Simulation summary

Within r2SCAN, hexagonal Ag1 Cd1 La1 [P-6m2] is found to have a magnetic moment of 0.00 μB per atom.

AlPS4 [I-4] was studied in r2SCAN+rVV10, where its magnetic moment equals 0.00 μB per atom.

Within r2SCAN, rhombohedral Li1 Rh1 S2 [R-3m] is found to have a magnetic moment of 0.00 μB per atom.

hexagonal In1 Mg3 [P6₃/mmc] was studied in r2SCAN, where its magnetic moment equals 0.00 μB per atom.

tetragonal Ir1 Si1 Th1 [P4/nmm] was studied in r2SCAN, where its magnetic moment equals 0.31 μB per atom.

Within r2SCAN, Mo5Ge3 [I4/mcm] is found to have a magnetic moment of 0.00 μB per atom.

Within r2SCAN, orthorhombic H5 La1 Ru1 [Immm] is found to have a magnetic moment of 0.00 μB per atom.

triclinic Bi1 Nb1 O4 [P-1] was studied in r2SCAN, where its magnetic moment equals 0.00 μB per atom.

hexagonal Ba1 O6 Sr1 Ti2 [P6₃/mmc] was studied in r2SCAN+rVV10, where its magnetic moment equals 0.00 μB per atom.

Within r2SCAN+rVV10, hexagonal Cu1 K1 Se1 [P6₃/mmc] is found to have a magnetic moment of 0.00 μB per atom.

trigonal As2 K2 Sn1 Zn1 [P3m1] was studied in r2SCAN, where its magnetic moment equals 0.00 μB per atom.

Sb2PoTe2 [P-3m1] was studied in rev-vdW-DF2, where its magnetic moment equals 0.00 μB per atom.

Within r2SCAN, orthorhombic C1 Y1 [Pnma] is found to have a magnetic moment of 0.00 μB per atom.

trigonal F7 In2 Tl3 [P312] was studied in optB86b-vdW, where its magnetic moment equals 0.00 μB per atom.

orthorhombic Cs1 F2 H1 [Immm] was studied in r2SCAN, where its magnetic moment equals 0.00 μB per atom.

orthorhombic As1 Cs2 Li1 O4 [Cmc2₁] was studied in HSE06, where its magnetic moment equals 0.00 μB per atom.

Within PBEsol, orthorhombic Co1 P1 V1 [Pnma] is found to have a magnetic moment of 0.00 μB per atom.

Within r2SCAN, orthorhombic H2 Na1 O4 V1 [Fdd2] is found to have a magnetic moment of 0.00 μB per atom.

hexagonal Ac1 Ni1 Sb1 [P6₃/mmc] was studied in r2SCAN, where its magnetic moment equals 0.00 μB per atom.

monoclinic Hg1 O4 Te1 [P2/c] was studied in r2SCAN+rVV10, where its magnetic moment equals 0.00 μB per atom.

Within r2SCAN+rVV10, Zn4AsTe2Br [I-4] is found to have a magnetic moment of 0.00 μB per atom.

Within r2SCAN, In3AsSe3 [Amm2] is found to have a magnetic moment of 0.00 μB per atom.

Within r2SCAN, α-Na₂S₂ is found to have a magnetic moment of 0.00 μB per atom.

trigonal Cl1 Ge1 Sb1 [P3m1] was studied in r2SCAN+rVV10, where its magnetic moment equals 0.00 μB per atom.